Simulation summary

C<sub>16</sub>H<sub>14</sub>CuO<sub>6</sub> (P2<sub>1</sub>/c); r²SCAN+rVV10; calculated least direct gap: 1.45 eV
MgIn<sub>2</sub>Br<sub>3</sub>Cl (Immm); HSE06 hybrid DFT; calculated least direct gap: 3.28 eV; calculated band gap with spin-orbit coupling: 3.25 eV
Bi<sub>3</sub>O<sub>4</sub>Cl (C2/c); GW (G0W0@r²SCAN); calculated least direct gap: 4.10 eV; quasiparticle weight at valence top: 0.77; quasiparticle weight at conduction bottom: 0.82; calculated band gap with spin-orbit coupling: 3.75 eV; calculated least direct gap with spin-orbit coupling: 3.83 eV [measured: optical gap = 2.79 eV (powder, indirect)]
K<sub>3</sub>SbSe<sub>3</sub> (P2<sub>1</sub>3); HSE06 hybrid DFT; calculated least direct gap: 3.15 eV; calculated band gap with spin-orbit coupling: 3.00 eV; calculated least direct gap with spin-orbit coupling: 3.02 eV
SrYCuSe3 (Pnma); r2SCAN meta-GGA; calculated least direct gap: 1.35 eV
LiPmSe<sub>2</sub> (R-3m); r2SCAN meta-GGA (remark: 4f levels left out); calculated least direct gap: 2.75 eV
La<sub>2</sub>MgTcO<sub>6</sub> (C2/m); HSE06 hybrid DFT; calculated least direct gap: 3.36 eV
RbLiAgBr<sub>3</sub> (P2<sub>1</sub>/m); HSE06 hybrid DFT; calculated least direct gap: 3.90 eV; calculated band gap with spin-orbit coupling: 3.87 eV
Ra<sub>2</sub>InO<sub>3</sub>Cl (P4/nmm); HSE06 hybrid DFT; calculated least direct gap: 3.46 eV; calculated band gap with spin-orbit coupling: 2.97 eV; calculated least direct gap with spin-orbit coupling: 3.29 eV
La<sub>2</sub>MgMnO<sub>6</sub> (R-3); GW (G0W0@r²SCAN); calculated least direct gap: 4.39 eV; calculated band gap with spin-orbit coupling: 4.33 eV; quasiparticle weight at valence top: 0.73; quasiparticle weight at conduction bottom: 0.72
C<sub>3</sub>H<sub>4</sub>KN<sub>3</sub>OS<sub>3</sub> (P-1); HSE06 hybrid DFT; calculated least direct gap: 3.15 eV; calculated band gap with spin-orbit coupling: 3.15 eV
Y<sub>2</sub>Zr<sub>2</sub>O<sub>5</sub>S<sub>2</sub> (I4/mmm); HSE06 hybrid DFT; calculated least direct gap: 3.38 eV; calculated band gap with spin-orbit coupling: 3.34 eV